PET-OMat-S (machine-learned potential) predicts that copper(I) tetracyanoborate [P-43m] has a volume of 16 Å³/atom. r2SCAN+D3(BJ) predicts that C26H26S2 [P-1] (P = 2 GPa) has a longest distance from C to its first shell of neighbours of 1.494 Å and a change in volume of -11.47 %.